Calculations on the reaction O-H* + MoCl5 → O-MoCl4* + HCl at a full inhibitor layer of phenylphosphonic acid (bound by PhPO3H2 + OH* → PC6H6O3* + H2O; 3.6 per nm²) on amorphous Al2O3 with 7.2 OH/nm² (1.11 nm² slab cell, gas phase at 10 Pa) with transition-state theory on r²SCAN+rVV10 (remark: not checked against measurements; a higher saddle may lie on the way; one patch of a glass that a learned potential made; the slab has a lower form; with estimated vibrations) yield a log₁₀ of the Arrhenius prefactor for the surface reaction starting from the adsorbed state, in s⁻¹, at 400 °C of 10.3 and a log10 of the first-order rate constant for reaction of the adsorbed species, in s⁻¹, at 400 °C of -17.0.
Calculations on H2 adsorbed on β-Si3N4(0001) with 6.0 OH and 6.0 NH per nm², carrying the product of Mo(cht)(CO)3 → Mo(cht)(CO)2* + CO (1.50 nm² slab cell, gas phase at 10 Pa) with transition-state theory on rev-vdW-DF2//r²SCAN+rVV10 (remark: not checked against measurements; the precursor's own reaction is doubtful; the slab has a lower form) yield a log10 θeq of the intact molecule at 250 °C, neglecting reactions of -7.6.
Calculations on the reaction MoCp2H2 → C10H11Mo* + H* (by C-H scission; MoCp2H2 = bis(cyclopentadienyl)dihydridomolybdenum) at a full inhibitor layer of butanethiol (bound by BuSH → C4H9S* + ½ H2; 6.1 per nm²), less one molecule per cell, on clean tungsten (110) surface (1.48 nm² of surface per supercell) with optB88-vdW//r²SCAN+rVV10 (remark: not checked against measurements; the inhibitors move aside, over an unknown barrier; the reference layer relaxed to a lower form) yield an E(adsorbed products) − E(separated reactants) of 0.17 eV.
Calculations on the reaction C2H5O* → C2H5* + O* at a full inhibitor layer of ethanol (bound by EtOH → C2H5O* + H*; 5.1 per nm²) on clean TiSi2(001) with the C54 structure (1.57 nm² of surface per supercell) with rev-vdW-DF2//r²SCAN+rVV10 (remark: r2SCAN+rVV10 missed its lab check on layers' densities and losses; other bonds change too; the products may lie far above their lowest places; the slab has a lower form) yield a reaction energy excluding product desorption of 0.22 eV.